Simulation summary

According to RPBE//rev-vdW-DF2, CH$_3$C(CH)NH* → CH$_3$C(CH)N* + H* on the Si-terminated CoSi$_2$(111) surface (remark: not checked against measurements) has a ΔE$_{rxn}$ (species adsorbed separately) of 0.45 eV.